According to r2SCAN on r2SCAN+rVV10 geometries, one Kr atom in amorphous Si2N2O (at one cell's lowest site, centred 2.52 Å from the nearest atom of the undisturbed glass, closest contact Kr to O 2.74 Å) (remark: not checked against measurements; a learned potential made the glass) has a binding energy of the dissolved species in the host (free gas as zero, negative if bound) of 1.34 eV.